Computed values

Within r2SCAN, harmonic, orthorhombic BaSiO$_3$ is found to have a lowest optical phonon at Γ (negative if imaginary) by r2SCAN of 41 cm⁻¹, a highest phonon at Γ without the LO shift by r2SCAN of 1037 cm⁻¹, a lowest phonon among the waves that double the cell (negative if imaginary) by r2SCAN of 28 cm⁻¹, a most imaginary phonon (negative, or 0 if there is none) by r2SCAN of 0 cm⁻¹, a top of the phonon spectrum by r2SCAN of 1080 cm⁻¹ and a mean phonon frequency by r2SCAN of 415 cm⁻¹.
hexagonal ZnTiO$_3$ was studied in r2SCAN, harmonic, where its lowest optical phonon at Γ (negative if imaginary) by r2SCAN equals 138 cm⁻¹, its highest phonon at Γ without the LO shift by r2SCAN equals 705 cm⁻¹, its lowest phonon among the waves that double the cell (negative if imaginary) by r2SCAN equals 89 cm⁻¹, its most imaginary phonon (negative, or 0 if there is none) by r2SCAN equals 0 cm⁻¹, its top of the phonon spectrum by r2SCAN equals 766 cm⁻¹ and its mean phonon frequency by r2SCAN equals 361 cm⁻¹.
YSb3Se6 (P21/m) was studied in r2SCAN+rVV10, harmonic, where its lowest optical phonon at Γ (negative if imaginary) by r2SCAN equals 21 cm⁻¹, its highest phonon at Γ without the LO shift by r2SCAN equals 219 cm⁻¹, its lowest phonon among the waves that double the cell (negative if imaginary) by r2SCAN equals 13 cm⁻¹, its most imaginary phonon (negative, or 0 if there is none) by r2SCAN equals 0 cm⁻¹, its top of the phonon spectrum by r2SCAN equals 226 cm⁻¹ and its mean phonon frequency by r2SCAN equals 120 cm⁻¹.
Within r2SCAN, harmonic, ε-Ti$_2$N is found to have a lowest optical phonon at Γ (negative if imaginary) by r2SCAN of 78 cm⁻¹, a highest phonon at Γ without the LO shift by r2SCAN of 642 cm⁻¹, a lowest phonon among the waves that double the cell (negative if imaginary) by r2SCAN of 143 cm⁻¹, a most imaginary phonon (negative, or 0 if there is none) by r2SCAN of 0 cm⁻¹, a top of the phonon spectrum by r2SCAN of 642 cm⁻¹ and a mean phonon frequency by r2SCAN of 360 cm⁻¹.